Calculations on TaTiGe2 [P2/m] with PET-OMat-S (machine-learned potential) (remark: without LO-TO splitting) yield a highest zone-center phonon frequency of 285 cm⁻¹. With PET-OMAD-S (machine-learned potential), we obtain for PbSnTe₂ [#166] a volume of 32.2 Å³ per atom. With mBEEF, we obtain for RuRh2Zn [P4/mmm] a density of states within about 0.2 eV of the Fermi level of 0.617 states/eV per atom and a mean Fermi velocity of 4.811 10⁵ m/s. Calculations on Au₄Li [#139] with HSE06 yield a density of states within about 0.2 eV of the Fermi level of 0.260 states/eV per atom. With HISS+SOC, we obtain for CdHg₄Se₅ [#82] a mean electron effective mass of 0.03 electron masses. Calculations on YRhCuSi2 [I-4m2] with r2SCAN-L yield a density of states within about 0.2 eV of the Fermi level of 0.585 states/eV per atom. With r²SCAN, we obtain for CaMg₆Y [#187] a lattice constant a of 6.774 Å, a lattice constant c of 5.215 Å, a density of 2.202 g/cm³ and a mean distance to the nearest neighbour of 3.233 Å. Calculations on SrZn₂O₃ [#71] with r2SCAN+D4 yield a formation energy of -2.10 eV per atom. Calculations on MgScPdNi [F-43m] with HSE06 yield a bulk modulus of 105 GPa. Calculations on Cu₃AuIn₈ [#221] with PET-OMAD-S (machine-learned potential) yield a volume of 21.1 Å³ per atom. With OFR2, we obtain for Mg₂Sc₂Cu [#139] a density of states within about 0.2 eV of the Fermi level of 0.706 states/eV per atom. With r²SCAN, we obtain for InGaAl₂O₆ [#148] (-1% strain applied along the [0001] axis) a lattice constant a of 5.089 Å, a lattice constant c of 13.95 Å, a density of 5.327 g/cm³, a mean distance to the nearest neighbour of 1.897 Å, a shortest distance from Al to its first shell of neighbours of 1.854 Å and a longest distance from Al to its first shell of neighbours of 2.042 Å.